First-principles data

Mg4CuGa (#97) ((110)-plane biaxial strain: +1.6%) was studied in r²SCAN-L, where its calculated band gap equals 0.00 eV.
C4H5N3O2 (#1) (under uniaxial strain of +2% in the [010] direction) was studied in SOGGA, where its calculated band gap equals 2.39 eV.
FeGa3 (P42/mnm) was studied in HSE, where its calculated band gap equals 0.94 eV.
Sn3PbSe2Te2 (#42) was studied in SCAN, where its calculated band gap equals 0.00 eV.
Within LDA, Sn3Ge3Se5Te (P4mm) is found to have a calculated band gap of 0.27 eV.
CuNbO3 (#14) (+1.6% biaxial strain parallel to (100), zero out-of-plane strain) was studied in GGA-PBEsol, where its calculated band gap equals 0.70 eV. Experimentally, unstrained CuNbO3 (phase not stated) has a band gap of 2.0 eV (approximate).
W6Os7 (#166) (in the W6Fe7 lattice) was studied in HSEsol, where its calculated band gap equals 0.00 eV.
Within PBEsol+SOC, InAl5P2As4 (#156) is found to have a calculated band gap of 0.50 eV.
Within rSCAN, Ge4Se3Te (#6) (under uniaxial strain of +1.6% in the [010] direction, other dimensions fixed) is found to have a calculated band gap of 0.94 eV.
Within HSE06+D3, C10H10Br4N2Pt (C2/m) (+3% shear strain between [001] and [010]) is found to have a calculated band gap of 1.77 eV.
Sc2AsTe (P63/mmc) was studied in HSE, where its calculated band gap equals 0.00 eV.
CrIr (P4/mmm) was studied in PBEsol+SOC, where its calculated band gap equals 0.00 eV.
Within PBEsol+DMFT, CuFe3Ni3 (R3m) is found to have a calculated band gap of 0.00 eV.
Within PBE0, Ag2Al2S3Te (#5) (under uniaxial strain of +1.6% in the [001] direction, other dimensions fixed) is found to have a calculated band gap of 3.25 eV.
Within MVS, Ta3W2Nb3 (#44) (external pressure of 8 GPa) is found to have a calculated band gap of 0.00 eV.
Within HSE, scheelite zirconium germanate ((001)-plane biaxial strain: -1.5%) is found to have a calculated band gap of 6.00 eV.
C6H10O3 (#145) (external pressure of 2 GPa) was studied in evGW@r²SCAN, where its calculated band gap equals 8.89 eV.
Within HSE, Pd2NiSi4 (#12) (under uniaxial strain of +1.6% in the [100] direction, other dimensions fixed) is found to have a calculated band gap of 0.00 eV.
Within HSE, TiPdGe (P-62m) (+0.8% uniaxial strain along [0001]) is found to have a calculated band gap of 0.00 eV.
Within HSE06+D3, C18H8N4O2 (#12) is found to have a calculated band gap of 2.87 eV.
Mg3Y2Co2 (Cmmm) (+2.4% shear strain between [100] and [010]) was studied in BEEF-vdW, where its calculated band gap equals 0.00 eV.
LaMnSiN (#129) (FM spin arrangement) was studied in HSE, where its calculated band gap equals 0.00 eV.
Rb3AlF6 (#87) was studied in rSCAN, where its calculated band gap equals 7.05 eV.
HfFeBC (P4/nmm) (+4.5% biaxial strain in the (001) plane) was studied in HSE (remark: not the ground state), where its calculated band gap equals 0.00 eV.